DFT results

A15 AuNb$_3$, Cu-on-Au substitution, 1 out of 8 by DFT (PBE) → average DOS within approximately ±0.4 eV of the Fermi level 1.157 states/eV per atom
Mo3CrN4 (space group P-6m2), O substituting for N (next to 6 Mo), 1 in 16 by DFT (PBE) (remark: doubtful) → average DOS within approximately ±0.4 eV of the Fermi level 0.587 states/eV per atom
Hf2ZrTi2N5 (space group R3m) by DFT (r2SCAN) → average DOS within approximately ±0.4 eV of the Fermi level 0.322 states/eV per atom
Hf2TiC3 (space group P-3m1), Nb substituting for Ti, 1 in 4 by DFT (PBEsol) → average DOS within approximately ±0.4 eV of the Fermi level 0.182 states/eV per atom